Computed values

1. Sr$_7$Pd$_4$O$_{15}$ [Pc]: HSE06 theoretical min. direct gap 2.70 eV, theoretical band gap including spin-orbit coupling 2.64 eV
2. V$_2$Ni$_3$Ge [P6$_3$/mmc]: r2SCAN (remark: metallic, and in good metals electrons carry most of the heat) ratio of bulk modulus to shear modulus 1.95, longitudinal wave velocity 6.49 km s⁻¹, S-wave velocity V$_S$ 3.58 km s⁻¹, mean sound speed 3.99 km s⁻¹, Debye characteristic temperature 517 K, minimum phonon thermal conductivity 1.4 W/m·K
3. SmAgAs$_2$ [Pnma]: r2SCAN formation energy from the elements -0.9 eV per atom
4. NdPt$_2$B [P6$_2$22]: r2SCAN interband part of Im ε(ω) at a photon energy of 3 eV 13, interband part of Im ε(ω) at a photon energy of 5 eV 9.7
5. CaMg$_{14}$NiO$_{16}$ [Pmmm]: r²SCAN+U elastic modulus c$_{11}$ 300 GPa, elastic modulus c$_{12}$ 92.3 GPa, elastic modulus c$_{13}$ 90.9 GPa, elastic modulus c$_{22}$ 307 GPa, elastic modulus c$_{23}$ 95.5 GPa, elastic modulus c$_{33}$ 307 GPa
6. LaAgSnSe$_3$ [P2$_1$/m]: r²SCAN+rVV10 closest Ag–Se contact distance 2.70 Å, closest Sn–Se contact distance 2.80 Å, closest La–Se contact distance 3.07 Å
7. MnScInS$_3$ [Cmcm]: r²SCAN + SOC MAE density 0.072 MJ/m³, magnetocrystalline energy 0.059 meV per magnetic atom
8. C$_{28}$H$_{26}$CuN$_4$O$_{10}$ [P$\bar{1}$]: HSE06 largest magnitude of the magnetisation integrated over one Cu-centred atomic sphere 0.75 Bohr magnetons
9. Ni8RhPt2 [C2/m]: r2SCAN N(E$_F$) including spin-orbit coupling 1.11 per eV per atom, E$_{coh}$ (SOC) 4.78 eV per atom
10. VIrP [Pnma]: r2SCAN elastic modulus c$_{11}$ 323 GPa, elastic modulus c$_{12}$ 149 GPa, elastic modulus c$_{13}$ 153 GPa, elastic modulus c$_{22}$ 362 GPa, elastic modulus c$_{23}$ 143 GPa, elastic modulus c$_{33}$ 444 GPa
11. TlMnInCl4 [P21/m]: r²SCAN+U+rVV10 volume per atom 29 Å³ per atom
12. Na$_5$Nb$_2$F$_{13}$ [C2/m]: r2SCAN volume per atom 13 Å³ per atom
13. La$_2$FeSi$_2$ [C2/m]: r2SCAN average QTAIM atomic volume of La 24.4 Å3, average QTAIM atomic volume of Fe 16.1 Å3, average QTAIM atomic volume of Si 24.9 Å3
14. La2Ni2Pd5In [P4/mbm]: r2SCAN theoretical bandgap energy 0.0 eV
15. Sc2MgPt4Ga [P4/mmm]: r2SCAN 400–700 nm absorption cross section per volume of a sphere in water in the small-particle limit 26 μm²/μm³, 700–1350 nm absorption cross section per volume of a sphere in water in the small-particle limit 3.0 μm²/μm³
16. Ba3MgIn2 [P4/mmm]: r2SCAN 400–700 nm absorption cross section per volume of a sphere in water in the small-particle limit 34 μm²/μm³, 700–1350 nm absorption cross section per volume of a sphere in water in the small-particle limit 6.7 μm²/μm³